{"formula": "Ge4 La3 Pt2", "sg": "C2/m, No. 12", "case": "lutetium dopant on a lanthanum site (Lu_La) (site 2 of 2), doped with 11.1% lutetium", "xc": "DFT-LDA", "electronic density of states near the Fermi level (within about 0.4 eV) [states/eV per atom]": 0.554}
{"formula": "Hf2Pt2Se5Te3", "sg": "Pm", "case": "neutral F interstitial, 24-atom cell", "xc": "MS1", "electronic density of states near the Fermi level (within about 0.4 eV) [states/eV per atom]": 0.199}